* polar orthorhombic (Pca21) Hf0.5Zr0.5O2 with Ce on 6.25% of the cation sites, (001) film at +3% biaxial strain, one quasi-random Hf15Zr15Ce2O64 cell, uniform polarization reversal through the tetragonal structure: DFT (r2SCAN) (remark: not checked against measurements; the tetragonal structure is no minimum here, so the path may pass by others) energy of the reversed state relative to the start, with the dopants left in place 3.2 meV per formula unit, spontaneous polarization (half the charge switched along c) 34.5 μC/cm²
* polar orthorhombic (Pca21) Hf0.5Zr0.5O2 with La on 6.25% of the cation sites, compensating vacancies on 1.56% of the O sites and uncompensated vacancies on 3.12% of the O sites, stress-free, one quasi-random Hf15Zr15La2O61 cell, uniform polarization reversal with the polar and spacer layers swapping roles: DFT (r2SCAN) (remark: not checked against measurements; an electronic state is unsure) energy of the reversed state relative to the start, with the dopants left in place 42.6 meV per formula unit